Calculated properties

At the PBEsol level, ThCs2F6 (No. 189) shows a static dielectric constant ε_0 of 9.2.
At the PBEsol level, NbTaO5 (No. 26) (-1.2% biaxial strain parallel to (010)) shows a static dielectric constant ε_0 of 15.3.
At the PBEsol level, Ag2MgC2O6 (R-3) (on the lattice of Na2MgC2O6) shows a static dielectric constant ε_0 of 8.6.
At the PBE level, BiKTe2 (No. 166) (remark: doubtful) shows a static dielectric constant ε_0 of 33.7.
According to PBE, BeZnO2 (P3m1) (-0.75% biaxial strain in the (0001) plane) has a static dielectric constant ε_0 of 9.9.
According to PBEsol, Si2GeO6 (No. 5) has a static dielectric constant ε_0 of 5.2.
According to PBEsol, ordered Al0.75Ga0.25P (No. 215) (uniaxial strain ε = +1.5% along [001]) has a static dielectric constant ε_0 of 11.1.
At the PBE level, ordered Si2.25Ge0.75N4 (No. 1) (ε_biax = -1.5% in the (100) plane, all other strains zero) shows a static dielectric constant ε_0 of 8.6.
At the PBEsol level, SnSi7C8 (P3m1) (-3% uniaxial strain along [0001], other dimensions held) shows a static dielectric constant ε_0 of 10.9.
According to PBEsol, anti-CdCl2-type Cs2O (No. 166) (-2.4% biaxial strain parallel to (0001)) (remark: doubtful) has a static dielectric constant ε_0 of 11.4.
At the PBE level, chalcopyrite BeSiN2 (I-42d) (+2.4% uniaxial strain along [001], other dimensions held) shows a static dielectric constant ε_0 of 8.9.
At the PBE level, PbF2 (Fm-3m) (+3% shear strain between [110] and [001]) shows a static dielectric constant ε_0 of 35.6. In experiments on unstrained PbF2 (fluorite, Fm-3m), the static permittivity is 29 (single crystal, 298 K).
According to PBEsol, MgO (+2% biaxial strain parallel to (001)) has a static dielectric constant ε_0 of 11.4. Measurements on unstrained MgO (Fm-3m) find a static permittivity of 9.6 (298 K).
At the PBE level, AlAs (+1.5% biaxial strain parallel to (001)) shows a static dielectric constant ε_0 of 11.8. Measurements on unstrained AlAs (zincblende, F-43m) find a static permittivity of 10.1 (298 K).
At the PBE+D3(BJ) level, YI3 (No. 162) (at the lattice parameters of BiI3) shows a static dielectric constant ε_0 of 7.4.
According to PBEsol, rhombohedral TiBaO3 has a static dielectric constant ε_0 of 48.8. Measurements on it find a static permittivity of 500 (trigonal, 173 to 203 K, approximate, below 1e8 Hz).